LaAg$_2$Pb$_2$ in No. 139
functional: DFT-r2SCAN
formation energy from the elements: -0.31 eV per atom

Ba2MnP2O8 in C2/m, +1.6% biaxial strain in the (001) plane, other dimensions held
functional: PBEsol+DMFT
largest long-lived d-shell local moment in the paramagnetic state: 4.859 μB
maximum equal-time d-shell moment: 4.873 μB

TaMoS$_2$Se$_2$, two-dimensional structure, +4% uniaxial strain along the shortest lattice vector
functional: DFT-r2SCAN
remark: doubtful
electron work function: 6.00 eV

In$_2$Tl$_2$Al$_3$P$_7$ in No. 160
functional: DFT-r2SCAN
ρ: 4.660 g/cm³
avg. NN distance r$_{NN}$: 2.457 Å
a-axis lattice constant: 4.062 Å
lattice parameter c: 70.04 Å
mean distance d$_{avg}$ of the 4 nearest atoms from the P site: 2.494 Å

ZnGaAlS$_4$ in No. 82, at 2 gigapascals
functional: optB88-vdW
hole effective mass m$_h$* harmonically averaged over directions: 0.758 m₀

Ga5Al3As8 in R3m
functional: GFN1-xTB (tight binding)
average volume per atom: 23.1 Å^3/atom

Zn2SiSe4 in Fd-3m, on the lattice of Ni2SiSe4
functional: DFT-PBEsol
G$_H$: 23.01 GPa
Young's modulus (Voigt–Reuss–Hill average): 65.05 GPa
C11: 136.8 GPa
C12: 120.0 GPa
C44: 43.85 GPa
polycrystalline Poisson's ratio ν (Hill average): 0.414

CsFeSb in No. 129, at 8 gigapascals
functional: OFR2
average volume per atom: 24.3 Å^3/atom

InTa$_3$Bi$_5$ in No. 191
functional: DFT-r2SCAN
remark: doubtful
D(E) averaged from about 0.2 eV below to about 0.2 eV above E$_F$: 0.509 states/eV per atom

ZrTl2 in I41/amd
functional: DFT-PBEsol
D(E) averaged from about 0.4 eV below to about 0.4 eV above E$_F$: 0.445 states/eV per atom

HfSi in No. 216
functional: rSCAN
remark: doubtful: it includes the strain energy of another functional's geometry
formation energy from the elements: 0.44 eV per atom
measured: HfSi (Pnma): formation enthalpy = -34 kcal/mol (298 K, listed as formation energy)

Hf$_2$CoRh in No. 123
functional: r2SCAN-L
formation energy from the elements: -0.58 eV per atom

Cd$_2$Mg$_2$SeTe$_3$ in No. 156
functional: SevenNet-l3i5 (machine-learned potential)
C44: 11.15 GPa
polycrystalline Poisson's ratio ν (Hill average): 0.345
polycrystalline longitudinal elastic wave velocity v$_l$: 3.376 km s⁻¹
v$_t$ (polycrystal): 1.641 km s⁻¹
Debye temperature derived from elastic moduli: 170.1 K

willemite-II Si3N4 in I-43d
functional: DFT (LDA)
remark: doubtful
hole effective mass m$_h$* harmonically averaged over directions: 1.320 m₀

Ti$_2$Pd$_2$GaSb in No. 40, at 5 gigapascals
functional: DFT-r2SCAN
a-axis lattice constant: 8.471 Å
b lattice parameter: 8.496 Å
lattice parameter c: 11.97 Å
ρ: 7.710 g/cm³
avg. NN distance r$_{NN}$: 2.544 Å
shortest Ti–neighbor distance in the first coordination shell: 2.451 Å

TaRu in No. 63
functional: DFT-r2SCAN
D(E) averaged from about 0.2 eV below to about 0.2 eV above E$_F$: 0.602 states/eV per atom
average v$_F$: 4.251 10⁵ m/s

Ga$_7$As$_4$Sb$_3$ in No. 146
functional: DFT-HSE06
calculated E$_g$^dir: 0.986 eV
hole effective mass m$_h$* harmonically averaged over directions: 0.110 m₀

Sr$_2$SiTeSe$_3$ in No. 11
functional: PET-MAD-S 1.6 (machine-learned potential)
softest optical mode frequency at q = 0 (negative if unstable): -35.74 cm⁻¹

K$_2$LiSb in No. 63
functional: DFT-r2SCAN
remark: without LO-TO splitting
highest-frequency Γ mode without LO–TO splitting: 457 cm⁻¹

In3AlSb4 in Amm2
functional: WC
remark: doubtful: it includes the strain energy of another functional's geometry
relative energy vs. I$\bar{4}$2m ordering: 6.312 meV/atom

Ba$_3$PSb in No. 59
functional: DFT-r2SCAN
formation energy from the elements: -1.27 eV per atom

NbMoS$_4$ in No. 160, at 1.5 gigapascals
functional: DFT (LDA)
remark: doubtful: the average over energy may be far from the value at the Fermi level itself, and can even change the other way
D(E) averaged from about 0.2 eV below to about 0.2 eV above E$_F$: 0.441 states/eV per atom

MgHg2Zn2S5 in C2221
functional: DFT (LDA)
remark: doubtful: it includes the strain energy of another functional's geometry
formation energy from the elements: -0.78 eV per atom

BaTaCoO6 in P312
functional: DFT-PBEsol
softest optical mode frequency at q = 0 (negative if unstable): 58.03 cm⁻¹